trigonal Zr2PtS3Se3 [P3m1, trigonal] / HSE06+D3(BJ) / bulk modulus 51 GPa